| formula | symmetry | system | functional | remark | result |
|---|---|---|---|---|---|
| perovskite KNiF3 | Pm-3m | Sr substituting for K, 1 in 6 | DFT (PBEsol) | doubtful | total spin moment ms of the cell 0.001 μ_B; highest spin moment of any atom 1.442 μ_B |
| Ni2Sn3 | - | (0001) film, about 11 Å thick, with Pd for the outermost Ni | DFT (r2SCAN) | - | density of states N(E) averaged over approximately EF ± 0.2 eV 0.502 states/eV per atom |
| KTiPSe5 | C2/m | - | DFT-LDA | - | calculated energy gap 0.8 eV |
| MnCo4 (110) | I4/m | 7.7 Å slab | BEEF-vdW | - | net magnetization 2.1 μB per atom |
| Tl2ReCl2Br4 | C2/m | (110) surface, 23.0 Å film | DFT (r2SCAN) | not the ground state | surface energy per unit area 0.1 J/m² |
| CaLaS2 (110) | P4/mmm | 14.3 Å slab | optB88-vdW | - | calculated energy gap 0.0 eV |
| Rb5AuO2Po | P4/mmm | - | PBEsol0 | - | calculated maximum bandgap in the neighbourhood of the Fermi energy 2.924 eV; calculated gap between the highest occupied and lowest unoccupied levels 2.924 eV |
| fergusonite GdNbO4 (110) | - | 4.8 Å slab | DFT (PBEsol) | - | net magnetization 1.2 μB per atom |
| Ir4Rh5 | I4/mmm | (100) surface, 8.1 Å film | DFT (PBEsol) | - | surface energy per unit area 3.0 J/m² |
| Ti4ZnN3 | P63/mmc | N-site C (C_N) (site 2 of 2), 16.7% C doping | DFT (r2SCAN) | - | cell parameter a 3.004 Å; c 23.21 Å; avg. dopant–NN distance (6 neighbors) 2.106 Å; volume change per atom 1.065 % |
| KInH | R-3m | Na substituting for K, 1 in 8 | DFT-LDA | - | calculated gap between the highest occupied and lowest unoccupied levels 0.000 eV |
| Ti5In2Sn (100) | I4/mmm | 8.3 Å slab | DFT (r2SCAN) | - | workfunction 4.2 eV |
| CaAgF4 (110) | I41/a | 8.1 Å slab | hybrid DFT (HSE06) | doubtful: the cells may differ in a second way, such as a distortion that only some of them made, so their differences needn't come from the stated change | calculated energy gap 0.8 eV |
| YAuAgAl (110) | F-43m | 9.5 Å slab | DFT (r2SCAN) | - | mean NN distance 2.726 Å; film thickness (nucleus to nucleus) 8.813 Å; shortest nearest-neighbor distance 2.614 Å |
| stannite Cu2ZnSnSe4 | - | Cu-site Li (Li_Cu), 1 out of 10 | DFT (r2SCAN) | - | cell parameter a 5.692 Å; c 11.47 Å; avg. dopant–NN distance (4 neighbors) 2.494 Å; volume change per atom 0.406 % |
| LuPtAs | P63/mmc | Pt-site Ni (Ni_Pt), 1 out of 12 | r2SCAN+rVV10 | - | substitution energy E_sub 0.5 eV |
| HfNAt | Pmmn | - | PET-MAD-S 1.6+D3(BJ) (machine-learned potential) | without LO-TO splitting | highest optical phonon frequency at Γ 672 cm-1 |
| MoSTe | Pmmn | sheet, 1 layer | DFT-LDA | - | ionisation energy 5.4 eV |
| BaCuSbSe3 | P21/m | (010) surface, 4.1 Å film | DFT (r2SCAN) | - | ionisation energy 4.6 eV |
| Mo3VTe8 | Pmm2 | neutral Te vacancy (site 3 of 4), 24-atom cell | hybrid DFT (HSE06) | - | density of states N(E) averaged over approximately EF ± 0.4 eV 0.196 states/eV per atom; spin polarisation near the Fermi level -9.93 %; total spin moment ms of the cell 1.7 μ_B; highest spin moment of any atom 1.987 μ_B |
| Zn2SiGeP4 | I-4 | - | DFT-LDA | - | aggregate compressional wave velocity VP 6.560 km s⁻¹; transverse acoustic velocity vT in polycrystalline form 3.813 km s⁻¹; Debye temperature from elastic constants 474.2 K |
| Cu3N | Pm-3m | Cu-site Cr (Cr_Cu), 4.17% Cr doping | DFT (r2SCAN) | doubtful: the moment doesn't fit the electron count, so bands are partly filled on this k-mesh | total spin moment ms of the cell 4.762 μ_B; highest spin moment of any atom 3.263 μ_B |
| Ir5Rh3 | P4/mmm | Rh-site Ag (Ag_Rh) (site 2 of 2), 16.7% Ag doping | DFT (r2SCAN) | - | cell parameter a 2.718 Å; c 15.47 Å; avg. dopant–NN distance (12 neighbors) 2.766 Å; volume change per atom 1.369 % |
| Mn2FePd3Ni6 | Amm2 | neutral Ni-site vacancy (V_Ni) (next to 2 Fe, 2 Mn, 4 Ni and 4 Pd), supercell size: 24 atoms, reference: pure elements | MACE-MPA-0 (machine-learned potential) | - | formation enthalpy 1.4 eV |
| Ta2Co (100) | I4/mcm | 9.1 Å slab | r2SCAN+rVV10 | - | surface energy per unit area 3.5 J/m² |
| Ni2CuAl4 (11-20) | R3m | 6.9 Å slab | hybrid DFT (HSE06) | doubtful: it includes the strain energy of another functional's geometry | surface energy per unit area 1.4 J/m² |
| BeZnHg3Te5 | P1 | - | DFT (PBEsol) | - | calculated energy gap 0.3 eV |
| Ge2AlTaO6 | - | Ge-site Cu (Cu_Ge) in a sheet, 1 out of 6 | DFT (r2SCAN) | doubtful | workfunction 6.2 eV |
| SrCa2Au | P4mm | neutral Au-on-Ca antisite (Au_Ca) (next to 4 Au, 8 Ca and 1 Sr), 32-atom supercell | DFT (r2SCAN) | - | density of states N(E) averaged over approximately EF ± 0.4 eV 0.814 states/eV per atom |
| MnPt4Ni5 | P4/m | - | vdW-DF-cx | - | density of states N(E) averaged over approximately EF ± 0.2 eV 1.534 states/eV per atom; spin polarisation near the Fermi level -22.97 %; highest spin moment of any atom 3.428 μ_B |
| Pb3SeTe2 (010) | C2/c | 6.7 Å slab | HISS | - | calculated smallest direct gap 0.570 eV |
| Fe2CuAl3 | P4/mmm | - | DFT (r2SCAN) | - | net magnetization 0.5 μB per atom |